DFT results

- O-deficient site (V_O) with added F close to the a-HfO2/a-Al2O3 interface, z = 0.9 Å into amorphous Al2O3, with z = 0 at interface 1: HSE (remark: one site in one model; shallow levels aren't counted) stable charge q between the valence and conduction band edges of a-HfO2 1 e